{"formula": "fluorite CaF2", "case": "O substitutional on F (OF), tetrahedral T_d center with net charge -1", "xc": "r2SCAN meta-GGA", "mean separation of the defect's oxygen atom from 4 neighbouring calcium atoms [Å]": 2.215, "net integrated spin magnetization [μB]": 0}